First-principles data

Q: What does r2SCAN give for In3Al3As4P2 (space group Cm) (at 1.5 GPa)?
A: The orientationally averaged effective hole mass (harmonic average) is 0.264 mₑ.

Task: estimate the PBEsol result for SrCaCu2F8 (space group I422) (remark: doubtful).
Answer: orientationally averaged effective hole mass (harmonic average) 2.634 mₑ

Task: estimate the LDA result for LiBaYICl5 (space group P1) (on the lattice of LiBaBiICl5) (remark: doubtful).
Answer: orientationally averaged effective hole mass (harmonic average) 3.810 mₑ

Q: What does rVV10 give for PdTe2Br6 (space group P-1)?
A: The orientationally averaged effective hole mass (harmonic average) is 1.463 mₑ.

Q: What does LDA+U give for zirconium titanate (ZrTiO4) (space group I41md) (at 12 GPa)?
A: The orientationally averaged effective hole mass (harmonic average) is 1.861 mₑ.

Q: What does r2SCAN+rVV10 give for InBNP (space group C2/m)?
A: The orientationally averaged effective hole mass (harmonic average) is 0.417 mₑ, the G_VRH is 39.94 GPa, the isotropic Young's modulus in the Voigt–Reuss–Hill (VRH) scheme is 106.2 GPa and the ν (Hill average) is 0.329.

Q: What does rVV10 give for C19Cr2Fe3O19Sb2 (space group P-1) (-1% uniaxial strain along [010]) (remark: doubtful: the cell isn't fully relaxed)?
A: The orientationally averaged effective hole mass (harmonic average) is 4.007 mₑ, the strain-induced change in total energy is 0.120 meV per atom and the uniaxial stress (+ tensile, − compressive) is -0.163 GPa.

Q: What does PBEsol+U give for LaMnSbO6 (space group P312) (at 3 GPa) (remark: doubtful)?
A: The orientationally averaged effective hole mass (harmonic average) is 3.439 mₑ.

Q: What does r2SCAN+D3(BJ)-ATM give for C6H11AuCl2S3 (space group P212121) (-1% uniaxial strain along [001])?
A: The orientationally averaged effective hole mass (harmonic average) is 4.826 mₑ.

Task: estimate the r2SCAN+D3(BJ) result for CS2 (space group P42/mnm) (remark: doubtful).
Answer: orientationally averaged effective hole mass (harmonic average) 0.984 mₑ

Task: estimate the r2SCAN result for Ag3POS3 (space group Cm).
Answer: orientationally averaged effective hole mass (harmonic average) 0.702 mₑ

Task: estimate the PBEsol result for Na4C4P3N (space group Pmm2) (remark: doubtful).
Answer: orientationally averaged effective hole mass (harmonic average) 1.224 mₑ

Q: What does r2SCAN+D3(BJ) give for fcc Rn (remark: doubtful)?
A: The orientationally averaged effective hole mass (harmonic average) is 1.166 mₑ.

Q: What does LDA give for K2NiF4-type Ba2ZrO4 (+1.5% shear strain between [001] and [100]) (remark: doubtful)?
A: The orientationally averaged effective hole mass (harmonic average) is 1.438 mₑ.

Q: What does rVV10 give for elemental bromine (Br) (space group Cmce) (at 1 GPa) (remark: doubtful)?
A: The orientationally averaged effective hole mass (harmonic average) is 0.344 mₑ.

Task: estimate the PBEsol result for K5AgO2Se (space group P4/mmm) (-1% uniaxial strain along [001]).
Answer: orientationally averaged effective hole mass (harmonic average) 1.982 mₑ, strain-induced change in total energy 0.525 meV per atom and uniaxial stress (+ tensile, − compressive) -0.593 GPa

Q: What does LDA give for RbKCuP (space group P21/m) (remark: doubtful)?
A: The orientationally averaged effective hole mass (harmonic average) is 2.331 mₑ.

Q: What does PBEsol+U give for nickelous oxide (NiO) (space group R-3m) (+1.5% uniaxial strain along [1-100], other dimensions held)?
A: The orientationally averaged effective hole mass (harmonic average) is 0.960 mₑ, the maximum spin magnetic moment on a single atom is 1.722 μB, the strain-induced change in total energy is 1.778 meV per atom and the uniaxial stress (+ tensile, − compressive) is 5.027 GPa.
In the lab, unstrained NiO (rhombohedral, R-3m) shows an ordered moment of 2 μB (for Ni, neutron diffraction). In the lab, unstrained NiO (rocksalt, Fm-3m) shows a hole mass of 6 m_e.

Q: What does PBEsol give for 9R perovskite barium metasilicate (+1.5% biaxial strain in the (0001) plane, other dimensions held)?
A: The orientationally averaged effective hole mass (harmonic average) is 1.779 mₑ and the half-trace of the in-plane stress tensor (compression negative) is 5.090 GPa.

Task: estimate the rev-vdW-DF2 result for Bi2OTe2 (space group P4/nmm) (at 2 GPa).
Answer: orientationally averaged effective hole mass (harmonic average) 0.265 mₑ

Task: estimate the PBEsol result for MgLi2SiTe4 (space group I-42m) (remark: doubtful).
Answer: orientationally averaged effective hole mass (harmonic average) 0.995 mₑ

Q: What does PBEsol give for a sheet of bismuth(III) oxyiodide (BiOI) (+0.75% biaxial strain in its plane)?
A: The orientationally averaged effective hole mass (harmonic average) is 0.487 mₑ, the strain-induced change in total energy is 1.004 meV per atom and the average in-plane stress (tensile positive) is 0.882 N/m.

Q: What does HSE06+D3 give for C2H6Zn (space group P21/c) (remark: doubtful)?
A: The orientationally averaged effective hole mass (harmonic average) is 1.936 mₑ.

Task: estimate the PBEsol result for Sn2HfO4 (space group P42/mbc).
Answer: orientationally averaged effective hole mass (harmonic average) 1.200 mₑ, G_VRH 15.26 GPa, isotropic Young's modulus in the Voigt–Reuss–Hill (VRH) scheme 42.15 GPa, elastic tensor component C11 63.90 GPa and elastic tensor component C12 63.21 GPa

Q: What does LDA give for elemental silicon (Si) (space group C2/m) (+3.6% biaxial strain in the (010) plane, other dimensions held)?
A: The orientationally averaged effective hole mass (harmonic average) is 0.245 mₑ, the strain-induced change in total energy is 33.73 meV per atom and the half-trace of the in-plane stress tensor (compression negative) is 6.854 GPa.
Measurements on unstrained Si (Fd-3m) find a hole mass of 0.5 m_e (density-of-states).

Task: estimate the TASK result for Al5Sb3As2 (space group C2).
Answer: orientationally averaged effective hole mass (harmonic average) 0.303 mₑ

Q: What does r2SCAN give for RbAlP (space group C2/m) (+1.6% uniaxial strain along [010], other dimensions held)?
A: The orientationally averaged effective hole mass (harmonic average) is 0.473 mₑ, the strain-induced change in total energy is 1.510 meV per atom and the uniaxial stress (+ tensile, − compressive) is 1.171 GPa.

Q: What does rev-vdW-DF2 give for COSe (space group R3m) (at 1 GPa)?
A: The orientationally averaged effective hole mass (harmonic average) is 1.935 mₑ.

Task: estimate the PBEsol result for MoWN4 (space group P-6m2).
Answer: orientationally averaged effective hole mass (harmonic average) 0.420 mₑ

Q: What does TASK give for Sn4S2SeTe (space group R3m) (remark: doubtful)?
A: The orientationally averaged effective hole mass (harmonic average) is 0.109 mₑ.

Task: estimate the PBEsol result for RaAs2O6 (space group P-31m) (+2.4% uniaxial strain along [1-100]) (remark: doubtful).
Answer: orientationally averaged effective hole mass (harmonic average) 2.191 mₑ

Task: estimate the LDA result for Cs2NaLi2Br5 (space group P-1).
Answer: orientationally averaged effective hole mass (harmonic average) 1.211 mₑ